Computed values

rev-vdW-DF2 gives the band of the symmetric Si-Cl stretch of Cl bonded to Si (mixed with the skeletal bend at Si bonded to two Cl, O and Si; Si-Si stretch of Si bonded to three Cl and Si; the lower in wavenumber of 2 such; one mode per cell) at the reacting site after the step O-H* + Si2Cl6 → O-Si(SiCl3)Cl2* + HCl (SiCl3 = trichlorosilyl) on a-SiO2 (4.1 OH/nm²) (computational cell 1.5 nm² in area) (remark: such values missed their lab check in r2SCAN+rVV10; one small patch, and a learned potential made the glass; the product may have lower forms; less sure, as it couples to atoms that were held) a ν̃_harm of 368 cm⁻¹.